Computed values

Cu2SiSe2S [Cmc21] / strained cells' stresses (r²SCAN) / longitudinal modulus, as AMSET was given it: 122 GPa
SbTe [P-3m1] / vdW-DF-cx / density: 6.58 g/cm³ / energy above competing phases: 1 meV/atom / states at Fermi level: 0.02 per eV per atom
V5Ru2Os(102) [I4/mmm] / r²SCAN+rVV10 / surface energy: 3.60 J/m2
Fe3GaSi2 [P4/mmm], double counting: fixed, bands: r2scan, kelvin: 600 / r²SCAN+DMFT at 600 K with a fixed double counting / resistivity's change with a tenth of the assumed scattering rate: 86 %
HgSnS [Cmme] / r²SCAN+rVV10 / width of the hyperbolic range of photon energy: 0.02 eV / chroma C*: 4 / lightness L*: 75 / redness a*: -1 / yellowness b*: -4 / least plasma energy over polarisations: 3.12 eV
V4O5(PO4)2 [P1] / r²SCAN+U (remark: without scattering by spins) / lattice thermal conductivity along a at 300 K by the Boltzmann equation in r2SCAN+U: 6.42 W/(m K) / lattice thermal conductivity along b at 300 K by the Boltzmann equation in r2SCAN+U: 8.02 W/(m K) / lattice thermal conductivity along c at 300 K by the Boltzmann equation in r2SCAN+U: 7.15 W/(m K) / lattice thermal conductivity in its best direction at 300 K by the Boltzmann equation in r2SCAN+U: 8.66 W/(m K) / mean lattice thermal conductivity with one isotope of each element at 300 K by the Boltzmann equation in r2SCAN+U: 7.20 W/(m K)
Zn5In2S8 [P2] / DD-r²SCANH with spin-orbit coupling / excess of the least direct gap over the band gap by DD-r2SCANH: 0.00 eV
AlS(0001) [R3m] / r²SCAN / surface energy: 0.03 J/m2
CdAlSbTe [R3m] / r²SCANh / volume: 31.8 Å³/atom
YMg30NiO32 [P4/mmm] / Boltzmann equation in r²SCAN+U (remark: without scattering by spins) / ratio of the best direction's lattice thermal conductivity to the worst's at 300 K by the Boltzmann equation in r2SCAN+U: 1.09 / lattice thermal conductivity in r2SCAN+U at 300 K in the worst direction: 15.2 W/(m K) / mean lattice thermal conductivity at 300 K by the Boltzmann equation in r2SCAN+U: 15.70 W/(m K)
Al4CO4 [Cmc21] / a fit to the RPA's screening (on r²SCAN's bands) / inverse range of the screening: 1.31 Å⁻¹
InGa2AlO6 [Pna21] / r²SCAN with independent particles and HSE06's gap / Abbe number: 40.8 / spread of the onset of absorption between polarisations: 0.09 eV / electronic permittivity by independent particles: 3.44 / limiting solar efficiency of a film 500 nm thick: 0.0 % / absorption coefficient at 589 nm: 0.00 per μm
Ca3AlN3 [P21/c], temperature: 300, mass of: Al, mass: 181.0 / Boltzmann equation in the hybrid HSE06, with Al's mass set to 181 / share of the lattice thermal conductivity that is tunnelling between modes at 300 K by the Boltzmann equation in HSE06, with one element's mass changed: 17.49 % / share of the heat-carrying phonons' scattering that is by four-phonon collisions at 300 K by the Boltzmann equation in HSE06, with one element's mass changed: 8.6 % / free path beyond which half of the heat is carried at 300 K by the Boltzmann equation in HSE06, with one element's mass changed: 28.9 nm / lattice thermal conductivity along a at 300 K by the Boltzmann equation in HSE06, with one element's mass changed: 3.30 W/(m K) / lattice thermal conductivity along b at 300 K by the Boltzmann equation in HSE06, with one element's mass changed: 3.28 W/(m K) / lattice thermal conductivity along c at 300 K by the Boltzmann equation in HSE06, with one element's mass changed: 3.45 W/(m K)
Ba3In2P4 [C2/c] / r²SCAN's bands fitted to HSE06's (with spin-orbit coupling) / band gap of the bands used, in HSE06 with spin-orbit coupling: 1.81 eV
ThRu2Si2(001) [I4/mmm] / r²SCAN+rVV10 / work function: 2.44 eV
GdBiO3 [R-3] / r²SCAN / density: 8.66 g/cm³ / energy above competing phases: 81 meV/atom / cohesive energy: 5.42 eV/atom